According to DFT (r2SCAN), the (0001) surface of VCo3Cu in R-3m, No. 166 has a specific surface energy of 1.7 J m-2.
At the DFT (r2SCAN) level, the (0 1 0) surface of ZnBe15Se16 in C2/m, No. 12 (remark: perhaps lowered by a distortion) shows a specific surface energy of 0.0 J m-2.
At the DFT (r2SCAN) level, the (2 1 1) surface of ZnFeCr4O8 in F-43m, No. 216 (remark: may be polar) shows a specific surface energy of 1.8 J m-2.
At the DFT (r2SCAN) level, the (0001) surface of Hf2TaAlC2 in P6_3/mmc, No. 194 shows a specific surface energy of 2.1 J m-2.
According to DFT (r2SCAN), the (1 0 1) surface of ordered Ga0.5Al0.5Sb in I-42d, No. 122 has a specific surface energy of 0.7 J m-2.
According to DFT (r2SCAN), the (102) surface of MgZnSi2P4 in I-4 has a specific surface energy of 0.9 J m-2.
According to r²SCAN+rVV10, the (111) surface of Cu3BSe3 in Pnma has a specific surface energy of 0.5 J m-2.
At the DFT (r2SCAN) level, the (2 1 0) surface of ordered Ta0.5Nb0.5 in P4/nmm, No. 129 shows a specific surface energy of 2.6 J m-2.
According to DFT (r2SCAN), the (1 0 1) surface of Rb8WMo8Sb6TeO48 in P1, No. 1 (remark: may be polar) has a specific surface energy of 0.7 J m-2.
At the DFT-PBEsol level, the (1 0 0) surface of Ta3Re4Al in I4/mmm, No. 139 shows a specific surface energy of 3.1 J m-2.
According to DFT (r2SCAN), the (1 0 0) surface of Ca7La4Ge6 in C2/m, No. 12 (a different cut) has a specific surface energy of 0.6 J m-2.
At the DFT (r2SCAN) level, the (0 1 0) surface of α-bismuth orthotantalate shows a specific surface energy of 0.7 J m-2.
At the DFT (r2SCAN) level, the (20-21) surface of TiTaAuN in P6_3mc, No. 186 shows a specific surface energy of 1.9 J m-2.
At the DFT (r2SCAN) level, the (100) surface of TiO2 in Pm-3m shows a specific surface energy of 0.8 J m-2. In the lab, TiO2 (rutile, P42/mnm) shows a mean surface energy of 2.2 J/m² (calorimetry).
According to DFT (r2SCAN), the (11-20) surface of stillwellite-type barium borophosphate has a specific surface energy of 0.6 J m-2.
According to DFT (r2SCAN), the (11-1) surface of wolframite-type NiMoO4 in P2/c has a specific surface energy of 0.9 J m-2.